Calculated properties

Task: estimate the optB88-vdW//r²SCAN+rVV10 result for the reaction Hf(OtBu)4 → Hf(OtBu)3* + OtBu* (Hf(OtBu)4 = tetrakis(tert-butoxo)hafnium) at a full inhibitor layer of butanal (bound by butanal → C4H7O* + ½ H2; 3.8 per nm²), less one molecule per cell, on clean Ru(0001) (1.57 nm² supercell) (remark: not checked against measurements; the inhibitors move aside, over an unknown barrier).
Answer: reaction energy with the products still adsorbed, referenced to the separated reactants -0.63 eV

Task: estimate the r²SCAN+rVV10 result for the reaction MoCl5 → MoCl4* + Cl* at a full inhibitor layer of pivalic acid (bound by tBuCOOH → C5H9O* + O* + ½ H2; 2.6 per nm²) on clean Mo(110) (1.54 nm² supercell) (remark: not checked against measurements; other bonds change too; the inhibitors move aside, over an unknown barrier).
Answer: reaction energy with the products still adsorbed, referenced to the separated reactants -2.37 eV

Q: What does ωB97M-V//r²SCAN+rVV10 give for the reaction O-H* + ZrCp(NMe2)3 → O-Zr(C5H5)(NMe2)2* + HNMe2 (with further changes of bonds; ZrCp(NMe2)3 = (cyclopentadienyl)tris(dimethylamido)zirconium) on non-crystalline SiO2 with 4.1 surface OH groups per square nanometer (1.45 nm² supercell) (remark: not checked against measurements; one patch of a glass that a learned potential made; the gaseous product is hardly bound there; the slab has a lower form)?
A: The reaction energy with the products still adsorbed, referenced to the separated reactants is -2.17 eV.